Calculated properties

Q: What does DFT-r2SCAN give for TlCdInBr6 in P312?
A: The volume per atom is 35.0 Å³ per atom.

Task: estimate the PET-OMat-S (machine-learned potential) result for Li6AsSb in P-6m2, hexagonal.
Answer: volume per atom 18.0 Å³ per atom

Q: What does DFT-r2SCAN give for Sr2PdIn3 in Cm, monoclinic?
A: The volume per atom is 27.7 Å³ per atom.

Q: What does DFT-r2SCAN give for orthorhombic lanthanum yttrium oxide (-1.2% isotropic strain within the (001) plane)?
A: The volume per atom is 15.1 Å³ per atom.